Computed values

Task: estimate the PBEsol ΔSCF on r2SCAN+rVV10 geometries result for an N atom (in C8H24N4Ta; bonded to 2 C and Ta; N-C 1.44 to 1.46 Å, N-Ta 2.05 Å) of reacted Ta(NMe2)5 (split into C8H24N4Ta (on Ru) and C2H6N (on Ru)) on bare Ru(0001) surface (at a coverage of 0.99/nm²) (remark: not checked against measurements; other products may be lower).
Answer: core-level N 1s binding-energy shift (relative to N bonded to 2 C and Ta in gaseous Ta(NMe2)5, the mean over its unlike such atoms, after adding the adsorbate-free surface's work function) 0.32 eV

Q: What does HSE06 ΔSCF on r2SCAN+rVV10 geometries give for an N atom (bonded to 2 C and Mo; 1.8 Å above the adsorbate-free surface's top heavy atom) of intact adsorbed Mo(NMe2)4 on a-Si3N4 with 4.3 NH2/nm² and 4.3 NH/nm² (at a coverage of 0.86/nm²) (remark: not checked against measurements; one small patch, and a learned potential made the glass; the surface is metastable, as it has a lower form; partly dissociated, with a bond stretched by over 18%; a bond of the surface opens)?
A: The core-level N 1s binding-energy shift (relative to N bonded to 2 C and Mo in gaseous Mo(NMe2)4) is -0.53 eV.

Task: estimate the HSE06 ΔSCF result for an N atom (bonded to 4 Ga at 1.94 to 2.05 Å; 2.0 Å from the defect's centre; 1.2 Å into the GaN from the interface at the Ga face (0001) of GaN) at a Ga dangling bond (backed by three N) (charge 0; spin moment 1 μB; 0.6 Å into the GaN from the interface at the Ga face (0001) of GaN) in a stack of SiO2 on the polar faces of GaN (remark: atoms' shifts narrowly missed their lab check; one small model of the interface; the mean of any spin-split line).
Answer: core-level N 1s binding-energy shift (relative to the mean line inside the GaN without the defect) 0.10 eV

Q: What does RPBE ΔSCF on r2SCAN+rVV10 geometries give for an N atom (in C8H24N4Ta; bonded to 2 C and Ta, and to W of the surface; one of 3 alike) of reacted Ta(NMe2)5 (split into C8H24N4Ta (on W) and C2H6N (on W)) on bare W(110) surface (at a coverage of 0.88/nm²) (remark: not checked against measurements; other products may be lower)?
A: The core-level N 1s binding-energy shift (relative to N bonded to 2 C and Ta in gaseous Ta(NMe2)5, the mean over its unlike such atoms, after adding the adsorbate-free surface's work function) is 0.49 eV.

Task: estimate the r2SCAN ΔSCF on r2SCAN+rVV10 geometries result for an N atom (bonded to 2 H and C, and to Al of the surface) of intact adsorbed tBuNH2 on a-Al2O3 (7.2 OH/nm²) (at a coverage of 0.90/nm²) (remark: not checked against measurements; one small patch, and a learned potential made the glass; the surface is metastable, as it has a lower form).
Answer: core-level N 1s binding-energy shift (relative to N bonded to 2 H and C in gaseous tBuNH2) 1.15 eV, initial-state part of the N 1s shift (relative to N bonded to 2 H and C in gaseous tBuNH2) 2.27 eV and final-state (screening) part of the N 1s shift (relative to N bonded to 2 H and C in gaseous tBuNH2) -1.12 eV

Q: What does PBEsol ΔSCF on r2SCAN+rVV10 geometries give for an N atom (bonded to 2 C and Ti, and to Si of the surface; one of 3 alike) of intact adsorbed Ti(NMe2)4 on pristine CoSi2(111) terminated by a complete Si–Co–Si triple layer (at a coverage of 0.91/nm²) (remark: not checked against measurements)?
A: The core-level N 1s binding-energy shift (relative to N bonded to 2 C and Ti in gaseous Ti(NMe2)4, after adding the adsorbate-free surface's work function) is 1.27 eV.

Q: What does r2SCAN ΔSCF on r2SCAN+rVV10 geometries give for an N atom (bonded to 2 C and Hf) of intact adsorbed HfCp(NMe2)3 on SiO2 (amorphous, dried, strained and exposed Si, free OH: 1.4/nm²) (at a coverage of 0.69/nm²) (remark: not checked against measurements; one small patch, and a learned potential made the glass; the surface is metastable, as it has a lower form; partly dissociated, with a bond stretched by over 18%)?
A: The core-level N 1s binding-energy shift (relative to N bonded to 2 C and Hf in gaseous HfCp(NMe2)3) is 1.59 eV, the initial-state part of the N 1s shift (relative to N bonded to 2 C and Hf in gaseous HfCp(NMe2)3) is 2.34 eV and the final-state (screening) part of the N 1s shift (relative to N bonded to 2 C and Hf in gaseous HfCp(NMe2)3) is -0.75 eV.

Task: estimate the r2SCAN ΔSCF on r2SCAN+rVV10 geometries result for an N atom (in C5H15N2Si; bonded to 2 C and Si) of reacted SiMe2(NMe2)2 (split into C5H15N2Si (on Mo) and CH3 (on Mo)) on bare Mo(110) surface (at a coverage of 0.89/nm²) (remark: not checked against measurements; other products may be lower; the hole is probably overscreened in this small cell).
Answer: core-level N 1s binding-energy shift (relative to N bonded to 2 C and Si in gaseous SiMe2(NMe2)2, after adding the adsorbate-free surface's work function) -0.52 eV and final-state (screening) part of the N 1s shift (relative to N bonded to 2 C and Si in gaseous SiMe2(NMe2)2, after adding the adsorbate-free surface's work function) -1.92 eV

Task: estimate the r2SCAN ΔSCF on r2SCAN+rVV10 geometries result for a surface N atom (bonded to 4 Ga; 0.8 Å below the surface's top heavy atom; N-Ga 1.91 to 1.96 Å; one of 3 alike) of GaN(0001), with H on three in four of the top Ga atoms (remark: its lab check passed, but had no case like this; the slab has an unscreened polarization field; the slab's own field lowers the top's lines by roughly 0.2 eV against the substrate's).
Answer: core-level N 1s binding-energy shift (relative to the substrate's own line) -0.40 eV and initial-state part of the N 1s shift (relative to the substrate's own line) -0.51 eV

Q: What does RPBE ΔSCF on r2SCAN+rVV10 geometries give for an N atom (bonded to 2 C and Si, and to Al of the surface) of intact adsorbed SiH2(NMe2)2 on bare NiAl(110) surface (at a coverage of 1.08/nm²) (remark: not checked against measurements)?
A: The core-level N 1s binding-energy shift (relative to N bonded to 2 C and Si in gaseous SiH2(NMe2)2, after adding the adsorbate-free surface's work function) is 0.01 eV.

Task: estimate the PBEsol ΔSCF on HSE06 geometries result for an N atom (bonded to 4 Si at 1.78 to 1.89 Å; 1.9 Å from the defect's centre; 0.5 Å into the amorphous Si4O5N2 from the interface) at a Si dangling bond (backed by two N and one O) (charge +1; 1.4 Å into the amorphous Si4O5N2 from the interface) in a stack of Si4O5N2/Si(001) (remark: atoms' shifts narrowly missed their lab check; one small model of the interface).
Answer: core-level N 1s binding-energy shift (relative to the same atom without the defect) 1.83 eV, initial-state part of the N 1s shift (relative to the same atom without the defect) 1.92 eV and final-state (screening) part of the N 1s shift (relative to the same atom without the defect) -0.09 eV

Q: What does PBEsol ΔSCF on r2SCAN geometries give for N on O's site next to Si on Ga's site in beta-Ga2O3 in C2/m (charge 0, on the O site with 4 Ga at 1.87 to 2.07 Å and the Ga site with 4 O at 1.84 to 1.87 Å, atom: N with 1 Si at 1.70 Å and 3 Ga at 1.98 to 2.05 Å, part of the defect) (remark: such values missed their lab check)?
A: The core-level N 1s binding-energy shift (relative to N on O's site at charge -1) is 0.59 eV.

Q: What does r2SCAN ΔSCF on HSE06 geometries give for an N atom (bonded to 3 Ga at 1.87 to 1.88 Å; 3.6 Å from the defect's centre; 0.8 Å into the Al0.25Ga0.75N from the interface at the N face (000-1) of Al0.25Ga0.75N) at a Si dangling bond (backed by three N) (charge 0; spin moment 1 μB; 1.0 Å into the amorphous Si3N4 from the interface at the N face (000-1) of Al0.25Ga0.75N) in a stack of Si3N4/Al0.25Ga0.75N structure with polar interfaces (remark: atoms' shifts narrowly missed their lab check; one small model of the interface; the mean of any spin-split line)?
A: The core-level N 1s binding-energy shift (relative to the same atom without the defect) is 0.00 eV.

Task: estimate the PBEsol ΔSCF on HSE06 geometries result for an N atom (bonded to 3 Si at 1.67 to 1.74 Å; 4.0 Å into the amorphous Si3N4 from the interface) in a stack of Si3N4/Si(111) (remark: atoms' shifts narrowly missed their lab check; one small model of the interface).
Answer: core-level N 1s binding-energy shift (relative to the mean line inside the amorphous Si3N4) -0.41 eV, initial-state part of the N 1s shift (relative to the mean line inside the amorphous Si3N4) -0.48 eV and final-state (screening) part of the N 1s shift (relative to the mean line inside the amorphous Si3N4) 0.07 eV

Q: What does r2SCAN ΔSCF on r2SCAN+rVV10 geometries give for an N atom (bonded to 2 C and Ta; one of 3 alike) of intact adsorbed Ta(NMe2)5 on clean (100) surface of silicon with p(2×2) ordering of buckled dimers (at a coverage of 0.85/nm²) (remark: not checked against measurements; partly dissociated, with a bond stretched by over 18%; at best metastable, as a reacted form is lower; less sure, as electrons probably drifted into a level that the hole pulls down)?
A: The core-level N 1s binding-energy shift (relative to N bonded to 2 C and Ta in gaseous Ta(NMe2)5, 1.45, 1.45 and 2.04 Å from its heavy neighbours) is 2.01 eV and the final-state (screening) part of the N 1s shift (relative to N bonded to 2 C and Ta in gaseous Ta(NMe2)5, 1.45, 1.45 and 2.04 Å from its heavy neighbours) is -1.59 eV.

Task: estimate the PBEsol ΔSCF on r2SCAN geometries result for N on Ge's site next to P on Ge's site in diamond-cubic Ge in Fd-3m (at the measured lattice, charge 0, atom: N with 3 Ge at 1.94 Å, part of the defect) (remark: such values missed their lab check; one k-point can split like atoms by about 0.3 eV; less sure, as charge may have moved towards the hole).
Answer: core-level N 1s binding-energy shift (relative to N on Ge's site at charge -1) 0.27 eV

Task: estimate the PBEsol ΔSCF on r2SCAN+rVV10 geometries result for an N atom (bonded to 2 C, and to Hf of the surface) of intact adsorbed pyridine on amorphous HfO2 surface with F at an areal density of 6.7 atoms/nm² (at a coverage of 0.84/nm²) (remark: not checked against measurements; one small patch, and a learned potential made the glass; the surface is metastable, as it has a lower form).
Answer: core-level N 1s binding-energy shift (relative to N bonded to 2 C in gaseous pyridine) 0.77 eV

Q: What does r2SCAN ΔSCF on r2SCAN+rVV10 geometries give for an N atom (in C8H25HfN4; bonded to 2 C and Hf; one of 2 alike) of reacted Hf(NMe2)4 (turned into C8H25HfN4 (with H from the slab, on O and Ti)) on hydroxylated anatase TiO2 (001) facet with 4.7 singly coordinated OH groups per nm² (at a coverage of 0.78/nm²) (remark: not checked against measurements; the real surface's full reconstruction is left out; other products may be lower)?
A: The core-level N 1s binding-energy shift (relative to N bonded to 2 C and Hf in gaseous Hf(NMe2)4) is 0.01 eV, the initial-state part of the N 1s shift (relative to N bonded to 2 C and Hf in gaseous Hf(NMe2)4) is 1.05 eV and the final-state (screening) part of the N 1s shift (relative to N bonded to 2 C and Hf in gaseous Hf(NMe2)4) is -1.04 eV.

Q: What does HSE06 ΔSCF on r2SCAN geometries give for the point defect Y_Al in AlN (charge 0, atom: N with 4 Al at 1.92 to 1.95 Å and 1 Y at 2.92 Å, 2.9 Å from the defect) (remark: such values missed their lab check)?
A: The core-level N 1s binding-energy shift (relative to the perfect crystal) is 0.32 eV.

Task: estimate the LAK ΔSCF on r2SCAN geometries result for an N atom (bonded to 6 Ti at 2.08 to 2.33 Å; 3.0 Å from the defect's centre; 2.1 Å into the electrode from the electrode's outer plane) at O on N's site (4.3 Å into the electrode from the electrode's outer plane) in a stack of amorphous HfO2 between TiN(001) electrodes with 5.2 more O per nm² (remark: atoms' shifts narrowly missed their lab check; one small model of the interface; the stack has a lower, rebuilt form).
Answer: core-level N 1s binding-energy shift (relative to the same atom without the defect) 0.10 eV

Task: estimate the RPBE ΔSCF on r2SCAN+rVV10 geometries result for an N atom (in C6H18N3Sn; bonded to 2 C and Sn, and to Al of the surface) of reacted Sn(NMe2)4 (split into C6H18N3Sn (on Al and Ru) and C2H6N (on Al and Ru)) on bare RuAl(110) surface (at a coverage of 1.00/nm²) (remark: not checked against measurements; other products may be lower).
Answer: core-level N 1s binding-energy shift (relative to N bonded to 2 C and Sn in gaseous Sn(NMe2)4, after adding the adsorbate-free surface's work function) -0.73 eV

Q: What does HSE06 ΔSCF on r2SCAN+rVV10 geometries give for an N atom (bonded to 2 C and Hf, and to Ga of the surface) of intact adsorbed Hf(NMe2)4 on a-InGaZnO4 (6.9 OH/nm²) (at a coverage of 0.86/nm²) (remark: not checked against measurements; one small patch, and a learned potential made the glass; the surface is metastable, as it has a lower form)?
A: The core-level N 1s binding-energy shift (relative to N bonded to 2 C and Hf in gaseous Hf(NMe2)4) is 0.52 eV.